DFT results

At the PET-OMat-S (machine-learned potential) level, NaBaCdAs in P4/nmm shows a C11 of 25.60 GPa, a C12 of 26.57 GPa, a C13 of 15.51 GPa, a C33 of 32.73 GPa and a C44 of 4.51 GPa.
At the PET-OMAD-S (machine-learned potential) level, HfTaMo₂Ge₂ in P4mm (remark: doubtful: the cell is unstable against strain in DFT) shows a C11 of 215.6 GPa, a C12 of 227.8 GPa, a C13 of 107.3 GPa, a C33 of 373.7 GPa and a C44 of 42.46 GPa.
According to PET-OMat-S (machine-learned potential), PbZn₄Se₅ in I4̄m2 has a C11 of 77.74 GPa, a C12 of 22.95 GPa, a C13 of 41.17 GPa, a C33 of 74.92 GPa and a C44 of -253.6 GPa.
At the SevenNet-0 (machine-learned potential) level, Sr₂Sc₂O₅ in P4/mmm shows a C11 of 153.1 GPa, a C12 of 168.0 GPa, a C13 of 59.63 GPa, a C33 of 143.1 GPa and a C44 of 43.23 GPa.
At the PET-OMat-S (machine-learned potential) level, AgIn₄I₅ in R3̄m shows a C11 of 12.94 GPa, a C12 of 19.09 GPa, a C13 of 14.65 GPa, a C33 of 23.82 GPa and a C44 of 7.13 GPa.
According to MACE-MPA-0 (machine-learned potential), YbGa₂P₂ in P3̄m1 has a C11 of 62.97 GPa, a C12 of 58.15 GPa, a C13 of 22.10 GPa, a C33 of 102.0 GPa and a C44 of 44.25 GPa.
According to CHGNet 0.3.0 (machine-learned potential), Ba2IrPtO6 in Fm-3m has a C11 of -69.03 GPa, a C12 of 152.6 GPa and a C44 of 28.85 GPa.
According to PET-OMat-S (machine-learned potential), NbCu4 in R-3m has a C11 of 166.2 GPa, a C12 of 142.3 GPa, a C13 of 88.32 GPa, a C33 of 238.8 GPa and a C44 of 50.75 GPa.
At the WC level, VAg₃ in Pm3̄m shows a C11 of 128.3 GPa, a C12 of 102.6 GPa, a C44 of 56.56 GPa, a νH of 0.370, a vL (polycrystal) of 4.067 km/s and an isotropic aggregate VS of 1.845 km/s.
According to PBEsol, TiRhCuSn in F4̄3m (remark: doubtful: the cell is unstable against strain in DFT) has a C11 of 165.1 GPa, a C12 of 175.9 GPa and a C44 of 70.71 GPa.
At the vdW-DF2 level, SrPdSb₂O₆ in R3 (remark: doubtful: the cell is unstable against strain in DFT) shows a C11 of 70.42 GPa, a C12 of 55.99 GPa, a C13 of 13.34 GPa, a C33 of 33.72 GPa and a C44 of 10.15 GPa.
According to PET-OMat-S (machine-learned potential), Ni₅Cu₃In₄ in P3m1 has a C11 of 194.8 GPa, a C12 of 111.6 GPa, a C13 of 80.64 GPa, a C33 of 204.2 GPa and a C44 of 14.43 GPa.
At the PET-OMAD-S+D3(BJ) (machine-learned potential) level, CClAs in I4mm (at 1.5 GPa) shows a C11 of 19.32 GPa, a C12 of 19.48 GPa, a C13 of 7.07 GPa, a C33 of 42.86 GPa and a C44 of -5.04 GPa.
At the PBEsol level, CaInAsSe in R3m shows a C11 of 62.01 GPa, a C12 of 31.92 GPa, a C13 of 28.96 GPa, a C33 of 74.39 GPa and a C44 of -2.41 GPa.
At the r2SCAN level, NaCrTe₂ in R3̄m (remark: doubtful: the cell is unstable against strain in DFT) shows a C11 of 57.50 GPa, a C12 of 15.42 GPa, a C13 of 14.64 GPa, a C33 of 100.9 GPa and a C44 of -11.33 GPa.
According to SevenNet-l3i5 (machine-learned potential), CuAu2Sb in Pmmm has a C11 of 109.5 GPa, a C12 of 102.0 GPa, a C13 of 53.70 GPa, a C33 of 156.0 GPa and a C44 of 0.03 GPa.
According to SevenNet-0 (machine-learned potential), Nb₆C₅As in P3̄1m has a C11 of 269.1 GPa, a C12 of 231.7 GPa, a C13 of 153.9 GPa, a C33 of 290.2 GPa and a C44 of 25.39 GPa.
According to PET-OMat-S+D3(BJ) (machine-learned potential), BaMn₂O₈ in P3̄m1 has a C11 of 44.49 GPa, a C12 of 24.57 GPa, a C13 of 19.40 GPa, a C33 of 19.45 GPa and a C44 of -24.46 GPa.
At the MACE-MPA-0 (machine-learned potential) level, HgPb₄Se₅ in R3̄m shows a C11 of -27.74 GPa, a C12 of 130.0 GPa, a C13 of 36.38 GPa, a C33 of 65.40 GPa and a C44 of -119.9 GPa.
At the MACE-MPA-0 (machine-learned potential) level, MnIr₂In₄ in R3̄m (remark: not the ground state) shows a C11 of 140.4 GPa, a C12 of 116.3 GPa, a C13 of 63.87 GPa, a C33 of 170.1 GPa and a C44 of 17.71 GPa.
According to PBEsol, Ca₂PI in P3m1 has a C11 of 60.92 GPa, a C12 of 19.69 GPa, a C13 of 20.51 GPa, a C33 of 71.14 GPa and a C44 of -3.45 GPa.
According to PET-OMat-S (machine-learned potential), Pb₃ZnSe₄ in P4̄3m has a C11 of 39.58 GPa, a C12 of 33.01 GPa and a C44 of -7.37 GPa.
At the MACE-MPA-0 (machine-learned potential) level, Cs₂CuIrBr₆ in Fm3̄m shows a C11 of 9.15 GPa, a C12 of 29.55 GPa and a C44 of 13.51 GPa.
At the PBEsol+D3(BJ) level, Cd₃PbTe₄ in P4̄3m shows a C11 of 43.44 GPa, a C12 of 34.40 GPa and a C44 of -0.38 GPa.
According to PET-OMat-S (machine-learned potential), NaCuBrI in P3m1 has a C11 of 34.68 GPa, a C12 of 21.15 GPa, a C13 of 15.08 GPa, a C33 of 35.34 GPa and a C44 of -1.32 GPa.
According to PET-OMat-S (machine-learned potential), lithium cesium tungstate (CsLiWO₄) in I4̄ (remark: doubtful: the cell is unstable against strain in DFT) has a C11 of 31.47 GPa, a C12 of 13.26 GPa, a C13 of 16.73 GPa, a C33 of 28.30 GPa and a C44 of -12.54 GPa.
At the HSE06 level, MnCo2In3 in P4/mmm (remark: doubtful) shows a C11 of 76.66 GPa, a C12 of 62.33 GPa, a C13 of 50.67 GPa, a C33 of 71.48 GPa and a C44 of -2.00 GPa.
At the PET-OMat-S (machine-learned potential) level, In₂Ge₅ in R3̄m shows a C11 of 60.46 GPa, a C12 of 42.94 GPa, a C13 of 18.88 GPa, a C33 of 46.63 GPa and a C44 of 8.30 GPa.
At the GFN1-xTB (tight binding) level, Pt7Pd in Fm-3m shows a C11 of 191.1 GPa, a C12 of 181.2 GPa and a C44 of -7.38 GPa.
At the SevenNet-l3i5 (machine-learned potential) level, ReCo₂Ge in Fm3̄m shows a C11 of 224.7 GPa, a C12 of 281.4 GPa and a C44 of 59.96 GPa.
At the MACE-MPA-0 (machine-learned potential) level, LaNbCo4 in F-43m shows a C11 of 101.7 GPa, a C12 of 105.3 GPa and a C44 of 7.27 GPa.
According to MACE-MPA-0 (machine-learned potential), VIr in P4/mmm (cell parameters taken from VCu) has a C11 of 796.8 GPa, a C12 of 289.2 GPa, a C13 of 264.8 GPa, a C33 of 409.1 GPa and a C44 of 125.3 GPa.